Computed values

At the r2SCAN meta-GGA level, the point defect Se(As) in Ga6N2P3As in P3m1, No. 156 (1 in 4) shows a unit cell dimension a of 3.681 Å, a cell parameter along the c axis of 18.06 Å, an average distance from the dopant site to its 4 nearest neighbors of 2.472 Å and a lattice volume change on a per-atom basis of 0.643 %.